[PBEsol on r²SCAN geometries] Ta₅N₆ in P6₃/mcm, no. 193, vanadium on the Ta site, the lowest of the inequivalent sites (remark: not checked against measurements): solution energy (against bulk V and bulk Ta) = -0.05 eV
[r2SCAN] Ni2Si in Pnma, Rh on Ni's site, the lowest of the inequivalent sites, rich limits set by the pure elements or spontaneous vacancies, ignoring other compounds (remark: not checked against measurements): solution energy (Ni-rich, Rh from bulk Rh) = -0.37 eV, solution energy (Si-rich, Rh from bulk Rh) = -1.16 eV